compound  space group  system  method  remark  result
Ti2RuAu  #123  -  PBEsol  -  density of electronic states g(E) within roughly 0.2 eV on either side of the Fermi level 0.972 states/eV per atom; average Fermi velocity 3.196 10⁵ m/s; Voigt–Reuss–Hill shear modulus 57.79 GPa; isotropic Young's modulus in the Voigt–Reuss–Hill (VRH) scheme 157.2 GPa; elastic tensor component C11 290.8 GPa; elastic tensor component C12 125.7 GPa
MnPd4(0 0 1) surface  #87  3.9 Å thick  PBEsol  not the ground state  density of electronic states g(E) within roughly 0.2 eV on either side of the Fermi level 1.146 states/eV per atom; spin polarization near E_F 25.06 %; largest local spin magnetic moment μ_spin 4.082 μ_B
W4B3  #12  -  PBEsol  -  density of electronic states g(E) within roughly 0.2 eV on either side of the Fermi level 0.442 states/eV per atom; Voigt–Reuss–Hill shear modulus 159.2 GPa; isotropic Young's modulus in the Voigt–Reuss–Hill (VRH) scheme 411.9 GPa; Poisson's ratio ν_H in the Hill approximation 0.293; longitudinal wave speed c_L in a polycrystal 5.835 km/s; transverse elastic wave velocity in the polycrystal 3.157 km/s
Pt2PdTe6(10-10) surface  #162  12.1 Å thick  HSE06  -  density of electronic states g(E) within roughly 0.2 eV on either side of the Fermi level 0.364 states/eV per atom